compound	space group	case	method	remark	result
La3Te2S2	C2/m, monoclinic	-	PBEsol	-	volume 31.8 Å³ per atom
1T'-tantalum ditelluride	-	+3% biaxial strain in the (100) plane	r²SCAN+D3(BJ)	-	density of states within about 0.2 eV of the Fermi level 0.384 states/eV per atom; energy relative to the unstrained cell 9.125 meV/atom; mean in-plane stress, positive in tension 1.696 GPa
CrBiTe2	R-3m, rhombohedral	at 3 GPa	PBEsol+DMFT	-	largest lasting moment of a d shell in the paramagnet 2.996 μB; largest instantaneous moment of a d shell 3.273 μB
CaInI3	P2_1/m, monoclinic	-	DD-r²SCANH	-	calculated smallest direct gap 4.333 eV
InAl3As2P2	P3m1, trigonal	-1% uniaxial strain along [11-20]	HSE06	-	mean electron mass 0.35 electron masses
BaMgCu	P4/nmm	-2% biaxial strain in the (001) plane	r2SCAN	-	density of states within about 0.2 eV of the Fermi level 0.694 states/eV per atom; mean in-plane stress, positive in tension -0.887 GPa
Ca2AuO2Cl	R-3m, rhombohedral	+1% biaxial strain in the (0001) plane	LDA	-	energy relative to the unstrained cell 1.479 meV/atom; mean in-plane stress, positive in tension 1.330 GPa
Cs4RbKAs2	P-6m2, hexagonal	-	TPSS	doubtful: it includes the strain energy of another functional's geometry	energy of formation -0.31 eV per atom